formula; symmetry; system; method; result
Mg2CuZnO4; P4/mmm; -; GGA-PBEsol; theoretical band gap 0.0 eV
La2ScRuO6; P4/mmm; at 1.5 GPa; GGA-PBEsol; change in volume -0.766 %
TlCs4F5; C2/m; -; SevenNet-l3i5 (machine-learned potential); bulk modulus 21 GPa
NiRu2; P6_3/mmc; -; WC; density of states within about 0.2 eV of the Fermi level 1.115 states/eV per atom